Simulation summary

Formula & Case & Method & Remark & Shortest bond from adsorbate H to surface Hf [angstrom] & Largest-magnitude change in Si-H bond length on adsorption (signed) [angstrom] & Largest change in d(Si–Si) from the free to the adsorbed molecule [angstrom] \\
\hline
Si2H6 adsorbed on amorphous HfO2 with 6.7 F per nm² & coverage 0.84 per nm², intact & r2SCAN+rVV10 & one small patch, and a learned potential made the glass; the surface is metastable, as it has a lower form & 2.27 & 0.014 & 0.007 \\